| crystal | symmetry | case | theory | remark | result | experimental value |
|---|---|---|---|---|---|---|
| Mn-Ir-Ga compound MnIr2Ga4 | R-3m, rhombohedral | (0001) face | r²SCAN | - | surface energy σ 1.37 J m⁻² | - |
| Co23B6 | Fm-3m | - | r²SCAN | - | theoretical energy gap 0.00 eV | - |
| SrPd5 | P6/mmm | - | r²SCAN | - | magnetic moment 0.00 Bohr magnetons per atom | - |
| Sr-In compound Sr2In7 | P-3m1, trigonal | - | r²SCAN | - | density 6.37 g/cm^3; formation energy with respect to competing phases 17 meV atom⁻¹; cohesive energy (E_coh) 2.69 eV atom⁻¹; DOS(E_F) 0.43 per eV per atom | - |
| chalcopyrite AgGaSe2 | - | - | r²SCAN | - | density 5.60 g/cm^3; formation energy with respect to competing phases -39 meV atom⁻¹; cohesive energy (E_coh) 3.23 eV atom⁻¹ | density 5.84 g/cm³ (chalcopyrite, X-ray), cohesive energy 3.651 eV per atom (mass spectrometry) |
| In2TeS4 | I4/m, tetragonal | - | r2SCAN+rVV10 | - | first-step O2 uptake by mass 39.5 % | - |
| BiSbTe | P3m1 | - | HSEsol | - | density 7.82 g/cm^3; formation energy with respect to competing phases 7 meV atom⁻¹ | - |
| double perovskite Eu2HoTaO6 | - | - | r²SCAN | 4f levels left out | theoretical energy gap 0.58 eV | - |